First-principles data

orthorhombic BiIn (Pmmn, No. 59); r²SCAN+D4 (remark: doubtful); avg. Fermi velocity v_F: 11.20 10⁵ m/s
D022 Al3Zr (I4/mmm, No. 139); GGA-PBEsol (remark: doubtful); avg. Fermi velocity v_F: 5.947 10⁵ m/s; ω_p (basal plane): 4.675 eV
tetragonal Ru2GeSi (P4/mmm, No. 123), -2% biaxial strain in the (110) plane; revTPSS (remark: doubtful); avg. Fermi velocity v_F: 7.598 10⁵ m/s
orthorhombic CuSb2Au (Cmmm, No. 65); LDA (remark: doubtful); avg. Fermi velocity v_F: 11.78 10⁵ m/s